Calculated properties

ZrNi₂Be₃ (P6/mmm, No. 191), wavelength: 539, thickness: 10; r2SCAN+rVV10; CIELAB b* 6; chroma √(a*² + b*²) 6; total solar absorptance of a smooth, flat surface 36 %; visible light transmittance of a film 10 nm thick 30 %; hyperbolic window width ΔE 0.00 eV; polarised reflectance contrast ΔR at 539 nm 8 points
Sc₇Al₃ (Cmmm, No. 65), wavelength: 800, thickness: 10; DFT (r2SCAN); CIELAB b* 10; chroma √(a*² + b*²) 10; total solar absorptance of a smooth, flat surface 42 %; visible light transmittance of a film 10 nm thick 34 %; hyperbolic window width ΔE 0.00 eV; polarised reflectance contrast ΔR at 800 nm 6 points
PrPd₂O₄ (I4₁/a, No. 88), wavelength: 633, thickness: 10; DFT (PBEsol); CIELAB b* -10; chroma √(a*² + b*²) 11; total solar absorptance of a smooth, flat surface 70 %; visible light transmittance of a film 10 nm thick 66 %; hyperbolic window width ΔE 0.24 eV; polarised reflectance contrast ΔR at 633 nm 9 points
LiSb4Te7 (P-3m1), wavelength: 750, thickness: 10; r2SCAN+rVV10; CIELAB b* -1; chroma √(a*² + b*²) 1; total solar absorptance of a smooth, flat surface 43 %; visible light transmittance of a film 10 nm thick 10 %; hyperbolic window width ΔE 0.00 eV; polarised reflectance contrast ΔR at 750 nm 1 points
Sr₂Zn₃Ge (Cm, No. 8), wavelength: 1000, thickness: 10; DFT (r2SCAN); CIELAB b* 0.0; chroma √(a*² + b*²) 2; total solar absorptance of a smooth, flat surface 46 %; visible light transmittance of a film 10 nm thick 22 %; hyperbolic window width ΔE 0.00 eV; polarised reflectance contrast ΔR at 1000 nm 13 points
Sc₂CoIn (P4/mmm, No. 123), wavelength: 633, thickness: 10; DFT (PBEsol); CIELAB b* -2; chroma √(a*² + b*²) 3; total solar absorptance of a smooth, flat surface 45 %; visible light transmittance of a film 10 nm thick 23 %; hyperbolic window width ΔE 0.00 eV; polarised reflectance contrast ΔR at 633 nm 3 points
AuSb (Fm3̄m, No. 225), wavelength: 633, thickness: 10; DFT (r2SCAN); CIELAB b* -5; chroma √(a*² + b*²) 7; total solar absorptance of a smooth, flat surface 16 %; visible light transmittance of a film 10 nm thick 17 %; hyperbolic window width ΔE 0.00 eV; polarised reflectance contrast ΔR at 633 nm 0 points
Y5In2O2 (Imma), wavelength: 633, thickness: 10; DFT (r2SCAN); CIELAB b* 3; chroma √(a*² + b*²) 4; total solar absorptance of a smooth, flat surface 52 %; visible light transmittance of a film 10 nm thick 33 %; hyperbolic window width ΔE 0.00 eV; polarised reflectance contrast ΔR at 633 nm 5 points